Simulation summary

According to r2SCAN, NbV₅ (Cmmm) (-0.5% equibiaxial strain in (001)) has a lattice parameter along the a axis of 4.273 Å, a length of lattice vector b of 12.92 Å, a length of lattice vector c of 3.050 Å, a density of 6.854 g/cm3, a nearest-neighbor distance averaged over all atoms of 2.546 Å and a shortest Nb–neighbor distance in the first coordination shell of 2.625 Å.
According to PET-MAD-S 1.6 (machine-learned potential), Fr₃CuAg₂Bi₂ (P1̄) (P1̄ site ordering, fraction of unlike pairs = 33%) has a polycrystalline shear wave velocity of 0.903 km s⁻¹ and a Debye temperature ΘD from the average sound velocity of 89.11 K.